compound & case & functional & remark & result \\
\hline
monoclinic (P21/c) HfO2 with Al on 12.5% of the cation sites and compensating vacancies on 3.12% of the O sites & clamped to the polar phase's (111) plane at +2% biaxial strain, in its own lowest orientation, one quasi-random Hf28Al4O62 cell & r2SCAN+rVV10 & the monoclinic phase is strongly distorted & effective coordination number of aluminum 4.7; mean bond length at Al sites 1.853 Å; effective coordination number of hafnium 5.9; mean bond length at Hf sites 2.101 Å; effective coordination number of oxygen 2.9; mean bond length at O sites 2.062 Å \\
wurtzite Al0.83Sc0.17N with Y on 12.5% of the cation sites & stress-free, one quasi-random Al34Sc8Y6N48 cell & r2SCAN+rVV10 & - & effective coordination number of aluminum 3.9; mean bond length at Al sites 1.911 Å; effective coordination number of yttrium 4.1; mean bond length at Y sites 2.209 Å; effective coordination number of scandium 3.9; mean bond length at Sc sites 2.080 Å \\
Zn/Zr co-doped zinc-blende AlN (12.5% Zn and 12.5% Zr, as fractions of cation sites) & stress-free, Al$_{36}$Zn$_{6}$Zr$_{6}$N$_{48}$ SQS supercell, one configuration & r2SCAN+rVV10 & - & effective coordination number of aluminum 4.0; mean bond length at Al sites 1.898 Å; effective coordination number of zirconium 4.0; mean bond length at Zr sites 2.053 Å; effective coordination number of zinc 3.9; mean bond length at Zn sites 2.035 Å \\
wurtzite Al0.67Sc0.33N with B on 16.7% of the cation sites & (0001) film at +1% biaxial strain, one quasi-random Al24Sc16B8N48 cell & r2SCAN+rVV10 & - & effective coordination number of aluminum 3.9; mean bond length at Al sites 1.899 Å; effective coordination number of scandium 4.2; mean bond length at Sc sites 2.104 Å; effective coordination number of boron 2.9; mean bond length at B sites 1.504 Å \\
zincblende AlN with 4.17% of the cations replaced by Hf and 4.17% of the anions by C & stress-free, Al$_{46}$Hf$_{2}$C$_{2}$N$_{46}$ SQS supercell, one configuration & r2SCAN+rVV10 & - & effective coordination number of aluminum 4.0; mean bond length at Al sites 1.899 Å; effective coordination number of hafnium 4.0; mean bond length at Hf sites 2.044 Å; effective coordination number of carbon 3.9; mean bond length at C sites 1.954 Å \\
Zn-Hf co-doped wurtzite Al$_{0.75}$Sc$_{0.25}$N with 8.33% Zn and 8.33% Hf on the cation sites & stress-free, Al$_{28}$Sc$_{12}$Hf$_{4}$Zn$_{4}$N$_{48}$ SQS supercell, one configuration & r2SCAN+rVV10 & - & effective coordination number of aluminum 3.9; mean bond length at Al sites 1.903 Å; effective coordination number of hafnium 4.0; mean bond length at Hf sites 2.039 Å; effective coordination number of scandium 4.0; mean bond length at Sc sites 2.083 Å \\
Zn-Ti co-doped wurtzite Al$_{0.67}$Sc$_{0.33}$N with 8.33% Zn and 8.33% Ti on the cation sites & stress-free, Al$_{24}$Sc$_{16}$Ti$_{4}$Zn$_{4}$N$_{48}$ SQS supercell, one configuration & r2SCAN+rVV10 & - & effective coordination number of aluminum 3.9; mean bond length at Al sites 1.903 Å; effective coordination number of scandium 4.0; mean bond length at Sc sites 2.080 Å; effective coordination number of titanium 3.9; mean bond length at Ti sites 1.934 Å \\
antipolar orthorhombic (Pbca) ZrO$_{2}$ doped with 12.5 cat.% Al, charge-compensated by oxygen vacancies on 3.12% of the O sites & stress-free, Zr$_{28}$Al$_{4}$O$_{62}$ SQS supercell, one configuration & r2SCAN+rVV10 & - & effective coordination number of aluminum 5.1; mean bond length at Al sites 1.911 Å; effective coordination number of zirconium 6.6; mean bond length at Zr sites 2.140 Å; effective coordination number of oxygen 3.2; mean bond length at O sites 2.103 Å \\
rock salt Al0.67Sc0.33N with Lu on 12.5% of the cation sites & stress-free, one quasi-random Al26Sc16Lu6N48 cell & r2SCAN+rVV10 & - & effective coordination number of aluminum 5.7; mean bond length at Al sites 2.092 Å; effective coordination number of scandium 5.8; mean bond length at Sc sites 2.187 Å; effective coordination number of lutetium 5.8; mean bond length at Lu sites 2.234 Å \\
wurtzite AlN with Lu on 16.7% of the cation sites & (0001) film at +2% biaxial strain, one quasi-random Al40Lu8N48 cell & r2SCAN+rVV10 & - & effective coordination number of aluminum 4.0; mean bond length at Al sites 1.920 Å; effective coordination number of lutetium 4.1; mean bond length at Lu sites 2.174 Å; effective coordination number of nitrogen 3.8; mean bond length at N sites 1.939 Å \\
NaCl-type AlN with Sc substituting 33.3% of the cations & stress-free, Al$_{32}$Sc$_{16}$N$_{48}$ SQS supercell, one configuration & r2SCAN+rVV10 & - & effective coordination number of aluminum 5.9; mean bond length at Al sites 2.068 Å; effective coordination number of scandium 5.9; mean bond length at Sc sites 2.161 Å; effective coordination number of nitrogen 5.8; mean bond length at N sites 2.095 Å \\
3.12 cat.% Al + 3.12 cat.% Gd co-doped tetragonal ZrO$_{2}$ (P42/nmc) with compensating O vacancies on 1.56% of O sites & stress-free, Zr$_{30}$AlGdO$_{63}$ SQS supercell, one configuration & r2SCAN+rVV10 & - & effective coordination number of aluminum 4.0; mean bond length at Al sites 1.819 Å; effective coordination number of zirconium 6.6; mean bond length at Zr sites 2.149 Å; effective coordination number of gadolinium 7.8; mean bond length at Gd sites 2.351 Å \\
Mg-Ti co-doped wurtzite Al$_{0.67}$Sc$_{0.33}$N with 8.33% Mg and 8.33% Ti on the cation sites & stress-free, Al$_{24}$Sc$_{16}$Ti$_{4}$Mg$_{4}$N$_{48}$ SQS supercell, one configuration & r2SCAN+rVV10 & - & effective coordination number of aluminum 3.9; mean bond length at Al sites 1.905 Å; effective coordination number of scandium 4.0; mean bond length at Sc sites 2.082 Å; effective coordination number of titanium 3.9; mean bond length at Ti sites 1.935 Å \\
NaCl-type Al$_{0.83}$Sc$_{0.17}$N with Y substituting 2.08% of the cations & stress-free, Al$_{39}$Sc$_{8}$YN$_{48}$ SQS supercell, one configuration & r2SCAN+rVV10 & - & effective coordination number of aluminum 5.9; mean bond length at Al sites 2.051 Å; effective coordination number of scandium 5.9; mean bond length at Sc sites 2.143 Å; effective coordination number of yttrium 5.9; mean bond length at Y sites 2.199 Å \\
wurtzite AlN with B on 8.33% of the cation sites and Lu on 8.33% of the cation sites & stress-free, one quasi-random Al40B4Lu4N48 cell & r2SCAN+rVV10 & - & effective coordination number of aluminum 4.0; mean bond length at Al sites 1.894 Å; effective coordination number of boron 3.6; mean bond length at B sites 1.627 Å; effective coordination number of lutetium 4.0; mean bond length at Lu sites 2.119 Å \\
wurtzite-type AlN containing Hf at 6.25% of cation sites and charge-balancing cation vacancies at 2.08% of cation sites & (0001) film, biaxial strain ε = +2%, one quasi-random cation arrangement in an Al$_{44}$Hf$_{3}$N$_{48}$ cell & r2SCAN+rVV10 & - & effective coordination number of aluminum 4.0; mean bond length at Al sites 1.910 Å; effective coordination number of hafnium 4.2; mean bond length at Hf sites 2.063 Å; effective coordination number of nitrogen 3.9; mean bond length at N sites 1.916 Å \\
Ca-Ta co-doped h-BN-like AlN (16.7% Ca, 8.33% Ta of cation sites), constrained to be planar & stress-free, Al$_{36}$Ca$_{8}$Ta$_{4}$N$_{48}$ SQS supercell, one configuration & r2SCAN+rVV10 & - & effective coordination number of aluminum 4.4; mean bond length at Al sites 1.967 Å; effective coordination number of calcium 4.8; mean bond length at Ca sites 2.238 Å; effective coordination number of tantalum 4.6; mean bond length at Ta sites 2.013 Å \\
charge-compensated Al/Ge co-doped polar orthorhombic Hf$_{0.5}$Zr$_{0.5}$O$_{2}$ (Pca2_1) with Al on 12.5% and Ge on 6.25% of cation sites and vacancies on 3.12% of O sites & stress-free, Hf$_{13}$Zr$_{13}$Al$_{4}$Ge$_{2}$O$_{62}$ SQS supercell, one configuration & r2SCAN+rVV10 & the polar phase is strongly distorted & effective coordination number of aluminum 4.7; mean bond length at Al sites 1.861 Å; effective coordination number of hafnium 5.9; mean bond length at Hf sites 2.089 Å; effective coordination number of zirconium 6.4; mean bond length at Zr sites 2.131 Å \\
HfO$_{2}$, tetragonal, S.G. P42/nmc, cation sites 3.12% Al and 3.12% V & stress-free, Hf$_{30}$AlVO$_{64}$ SQS supercell, one configuration & r2SCAN+rVV10 & the tetragonal cell is distorted, and is tetragonal only on average & effective coordination number of aluminum 4.3; mean bond length at Al sites 1.856 Å; effective coordination number of hafnium 6.5; mean bond length at Hf sites 2.127 Å; effective coordination number of vanadium 4.0; mean bond length at V sites 1.742 Å \\
layered hexagonal phase of AlN with a gadolinium cation fraction of 8.33%, constrained to stay flat & wz (0001) in-plane lattice, ε$_{∥}$ = -2%, 1 SQS, Al$_{44}$Gd$_{4}$N$_{48}$ & r2SCAN+rVV10 & - & effective coordination number of aluminum 3.2; mean bond length at Al sites 1.784 Å; effective coordination number of gadolinium 4.0; mean bond length at Gd sites 2.142 Å; effective coordination number of nitrogen 3.1; mean bond length at N sites 1.787 Å \\
Zn-Si co-doped wurtzite AlN with 8.33% Zn and 8.33% Si on the cation sites & (0001) film, biaxial strain ε = -2%, one quasi-random cation arrangement in an Al$_{40}$Zn$_{4}$Si$_{4}$N$_{48}$ cell & r2SCAN+rVV10 & - & effective coordination number of aluminum 3.9; mean bond length at Al sites 1.865 Å; effective coordination number of zinc 4.0; mean bond length at Zn sites 1.990 Å; effective coordination number of silicon 4.0; mean bond length at Si sites 1.764 Å \\
Mg-Zr co-doped wurtzite AlN with 16.7% Mg and 16.7% Zr on the cation sites & (0001) film, biaxial strain ε = -2%, one quasi-random cation arrangement in an Al$_{32}$Mg$_{8}$Zr$_{8}$N$_{48}$ cell & r2SCAN+rVV10 & - & effective coordination number of aluminum 3.9; mean bond length at Al sites 1.888 Å; effective coordination number of magnesium 3.9; mean bond length at Mg sites 2.043 Å; effective coordination number of zirconium 3.9; mean bond length at Zr sites 2.048 Å \\
rocksalt-structured AlN with 12.5% of its cation sites taken by Mg and 12.5% by Hf & stress-free, Al$_{36}$Mg$_{6}$Hf$_{6}$N$_{48}$ SQS supercell, one configuration & r2SCAN+rVV10 & - & effective coordination number of aluminum 5.8; mean bond length at Al sites 2.047 Å; effective coordination number of hafnium 5.9; mean bond length at Hf sites 2.138 Å; effective coordination number of magnesium 5.9; mean bond length at Mg sites 2.138 Å \\
Lu-doped wurtzite AlN with Lu on 33.3% of cation sites & (0001) film, biaxial strain ε = -2%, one quasi-random cation arrangement in an Al$_{32}$Lu$_{16}$N$_{48}$ cell & r2SCAN+rVV10 & - & effective coordination number of aluminum 4.0; mean bond length at Al sites 1.903 Å; effective coordination number of lutetium 4.0; mean bond length at Lu sites 2.149 Å; effective coordination number of nitrogen 3.6; mean bond length at N sites 1.947 Å \\
wurtzite Al0.67Sc0.33N with Ga on 25% of the cation sites & stress-free, one quasi-random Al20Sc16Ga12N48 cell & r2SCAN+rVV10 & - & effective coordination number of aluminum 4.0; mean bond length at Al sites 1.905 Å; effective coordination number of gallium 4.0; mean bond length at Ga sites 1.963 Å; effective coordination number of scandium 4.0; mean bond length at Sc sites 2.075 Å \\
antipolar orthorhombic (Pbca) ZrO2 with Al on 6.25% of the cation sites and compensating vacancies on 1.56% of the O sites & clamped to the polar phase's (111) plane at -3% biaxial strain, in its own lowest orientation, one quasi-random Zr30Al2O63 cell & r2SCAN+rVV10 & - & effective coordination number of aluminum 5.1; mean bond length at Al sites 1.903 Å; effective coordination number of zirconium 6.7; mean bond length at Zr sites 2.127 Å; effective coordination number of oxygen 3.3; mean bond length at O sites 2.108 Å \\
cubic zinc-blende Al$_{0.83}$Sc$_{0.17}$N with 16.7% of the cations substituted by Ga & stress-free, Al$_{32}$Sc$_{8}$Ga$_{8}$N$_{48}$ SQS supercell, one configuration & r2SCAN+rVV10 & - & effective coordination number of aluminum 4.0; mean bond length at Al sites 1.901 Å; effective coordination number of scandium 4.0; mean bond length at Sc sites 2.060 Å; effective coordination number of gallium 4.0; mean bond length at Ga sites 1.954 Å \\
zinc blende AlN with Mg on 2.08% of the cation sites and O on 2.08% of the anion sites & stress-free, one quasi-random Al47MgN47O cell & r2SCAN+rVV10 & - & effective coordination number of aluminum 4.0; mean bond length at Al sites 1.889 Å; effective coordination number of magnesium 4.0; mean bond length at Mg sites 2.017 Å; effective coordination number of nitrogen 4.0; mean bond length at N sites 1.890 Å \\
rock salt AlN with Ca on 16.7% of the cation sites and Hf on 16.7% of the cation sites & stress-free, one quasi-random Al32Ca8Hf8N48 cell & r2SCAN+rVV10 & - & effective coordination number of aluminum 5.0; mean bond length at Al sites 2.032 Å; effective coordination number of hafnium 5.7; mean bond length at Hf sites 2.174 Å; effective coordination number of calcium 5.7; mean bond length at Ca sites 2.312 Å \\
rs-Al$_{0.67}$Sc$_{0.33}$N doped with 6.25% O (anion-site basis) and containing 2.08% compensating cation vacancies (cation-site basis) & stress-free, Al$_{31}$Sc$_{16}$N$_{45}$O$_{3}$ SQS supercell, one configuration & r2SCAN+rVV10 & - & effective coordination number of aluminum 5.8; mean bond length at Al sites 2.058 Å; effective coordination number of scandium 5.9; mean bond length at Sc sites 2.159 Å; effective coordination number of nitrogen 5.7; mean bond length at N sites 2.089 Å \\
Al-doped tetragonal (P42/nmc) HfO$_{2}$ with Al on 6.25% of cation sites and compensating vacancies on 1.56% of O sites & polar-phase (001) in-plane lattice, ε$_{∥}$ = 0%, this phase in its lowest-energy epitaxial orientation, single quasirandom Hf$_{30}$Al$_{2}$O$_{63}$ supercell & r2SCAN+rVV10 & the tetragonal cell is distorted, and is tetragonal only on average & effective coordination number of aluminum 4.0; mean bond length at Al sites 1.792 Å; effective coordination number of hafnium 6.5; mean bond length at Hf sites 2.124 Å; effective coordination number of oxygen 3.1; mean bond length at O sites 2.097 Å \\
cubic zinc-blende AlN with 27.1% of the cations substituted by Sc & stress-free, Al$_{35}$Sc$_{13}$N$_{48}$ SQS supercell, one configuration & r2SCAN+rVV10 & - & effective coordination number of aluminum 4.0; mean bond length at Al sites 1.908 Å; effective coordination number of scandium 4.0; mean bond length at Sc sites 2.066 Å; effective coordination number of nitrogen 3.8; mean bond length at N sites 1.938 Å \\